Simulation summary

Within r2SCAN, Fe3Ni20B6 (Fm-3m, No. 225) is found to have a Bader partial charge averaged over Fe sites of 0.69 e, a Bader partial charge averaged over Ni sites of -0.02 e and a Bader partial charge averaged over B sites of -0.30 e. Mg6Ag5 (Immm, No. 71) was studied in r2SCAN, where its Bader partial charge averaged over Mg sites equals 1.50 e and its Bader partial charge averaged over Ag sites equals -1.80 e.